## Ga$_{3}$Sb$_{3}$Te$_{4}$Se$_{2}$ (P$\bar{1}$)
r²SCAN results
shear modulus (Hill average): 28.25 GPa
Young's modulus (Hill average): 67.74 GPa
Poisson's ratio (Hill average): 0.199
longitudinal speed of sound in a polycrystal: 3.497 km/s
transverse speed of sound in a polycrystal: 2.144 km/s
elastic Debye temperature: 232.1 K

## TaWV$_{2}$P$_{4}$ (Fmm2)
PET-OMat-S (machine-learned potential) results
shear modulus (Hill average): 128.4 GPa
Young's modulus (Hill average): 313.4 GPa
Poisson's ratio (Hill average): 0.220
longitudinal speed of sound in a polycrystal: 6.456 km/s
transverse speed of sound in a polycrystal: 3.868 km/s
elastic Debye temperature: 525.2 K

## HfZr$_{3}$O (Pm$\bar{3}$m)
PET-OMAD-S (machine-learned potential) results
shear modulus (Hill average): 47.64 GPa
Young's modulus (Hill average): 126.8 GPa
elastic constant C11: 168.1 GPa
elastic constant C12: 102.7 GPa
elastic constant C44: 61.29 GPa
Poisson's ratio (Hill average): 0.330

## TaNb2 (Cmmm)
PET-OMat-S (machine-learned potential) results
shear modulus (Hill average): 14.33 GPa
Young's modulus (Hill average): 41.83 GPa
Poisson's ratio (Hill average): 0.460
longitudinal speed of sound in a polycrystal: 4.167 km/s
transverse speed of sound in a polycrystal: 1.136 km/s
elastic Debye temperature: 146.4 K

## Sc4Ir2Au (R-3m)
MACE-MPA-0 (machine-learned potential) results
shear modulus (Hill average): 35.30 GPa
Young's modulus (Hill average): 95.68 GPa
elastic constant C11: 157.8 GPa
elastic constant C12: 99.17 GPa
elastic constant C13: 84.68 GPa
elastic constant C33: 143.4 GPa

## SrMg$_{2}$F$_{6}$ (P$\bar{3}$1m)
PBEsol results
shear modulus (Hill average): 32.72 GPa
Young's modulus (Hill average): 85.28 GPa
elastic constant C11: 122.9 GPa
elastic constant C12: 55.66 GPa
elastic constant C13: 53.04 GPa

## La3Au3SbP2H3 (R3)
PBEsol results
shear modulus (Hill average): 48.78 GPa
Young's modulus (Hill average): 123.8 GPa
elastic constant C11: 186.9 GPa
elastic constant C12: 70.43 GPa
elastic constant C13: 54.36 GPa

## SnSi$_{5}$Ge$_{4}$ (Imm2)
PBEsol results
shear modulus (Hill average): 52.14 GPa
Young's modulus (Hill average): 127.3 GPa
highest zone-centre vibration of the computed cell: 399.1 cm⁻¹
energy of mixing from SnGe9 and SnSi9 in the Imm2 structure: 22.26 meV/atom
Poisson's ratio (Hill average): 0.220
Vickers hardness (empirical estimate): 7.873 GPa

## LaScAg$_{2}$F$_{8}$ (I4/mmm)
SevenNet-0 (machine-learned potential) results
shear modulus (Hill average): 19.03 GPa
Young's modulus (Hill average): 51.97 GPa
highest zone-centre vibration of the computed cell: 430.8 cm⁻¹
Poisson's ratio (Hill average): 0.365
longitudinal speed of sound in a polycrystal: 4.171 km/s
transverse speed of sound in a polycrystal: 1.921 km/s

## Cu2Al2Se3Te (C2)
PET-MAD-S 1.6 (machine-learned potential) results
shear modulus (Hill average): 26.20 GPa
Young's modulus (Hill average): 68.85 GPa
Poisson's ratio (Hill average): 0.314
longitudinal speed of sound in a polycrystal: 4.428 km/s
transverse speed of sound in a polycrystal: 2.307 km/s
elastic Debye temperature: 270.2 K

## Cd4S3Te (P3m1)
PET-OMAD-S (machine-learned potential) results
shear modulus (Hill average): 15.42 GPa
Young's modulus (Hill average): 42.16 GPa
elastic constant C11: 73.63 GPa
elastic constant C12: 44.76 GPa
elastic constant C13: 38.26 GPa
elastic constant C33: 86.66 GPa

## RbK2NaCl4 (P2/m)
PET-MAD-S 1.6 (machine-learned potential) results
shear modulus (Hill average): 11.70 GPa
Young's modulus (Hill average): 29.34 GPa
Poisson's ratio (Hill average): 0.253
longitudinal speed of sound in a polycrystal: 3.957 km/s
transverse speed of sound in a polycrystal: 2.274 km/s
elastic Debye temperature: 241.7 K